First-principles data

surface-hydroxylated (-111)-oriented monoclinic HfO2 carrying 2.3 terminally bound and 2.3 bridged OH per nm², reaction MoO2Cl2 → MoO2Cl* + Cl* at a full inhibitor layer of (dimethylamino)trimethylsilane (bound by SiMe3(NMe2) + H* → SiC3H9* + C2H7N; 3.1 per nm²), lateral cell area 1.31 nm², under 10 Pa of gas | transition-state theory on ωB97M-V//r2SCAN+rVV10 (remark: not checked against measurements; from a constrained structure, not a true saddle; in the adsorbed product the ligand only bridges to the surface; the product can fall back, so it assumes a further step that takes 1 s; the top may be a constrained point on the way into the layer; the top of the way in, as none of the reaction's own was located; with estimated vibrations) | log10 of the site-normalized net reaction rate in s⁻¹ at 250 °C, with competing channels neglected: -5.7 | log10 of the site-normalized net reaction rate in s⁻¹ at 400 °C, with competing channels neglected: -7.3 | log10 of the site-normalized net reaction rate in s⁻¹ at 550 °C, with competing channels neglected: -8.3
non-crystalline SiO2 with 4.1 surface OH groups per square nanometer, reaction O-H* + MoO2Cl2 → O-MoO2Cl* + HCl at a full inhibitor layer of phenol (bound by phenol + OH* → C6H5O* + H2O; 4.1 per nm²), less one molecule per cell,, lateral cell area 1.45 nm², under 10 Pa of gas | transition-state theory on optB88-vdW//r2SCAN+rVV10 (remark: not checked against measurements; one patch of a glass that a learned potential made; the slab has a lower form; with estimated vibrations) | log10 of the site-normalized net reaction rate in s⁻¹ at 250 °C, with competing channels neglected: -9.2 | log10 of the site-normalized net reaction rate in s⁻¹ at 400 °C, with competing channels neglected: -7.3 | log10 of the site-normalized net reaction rate in s⁻¹ at 550 °C, with competing channels neglected: -6.1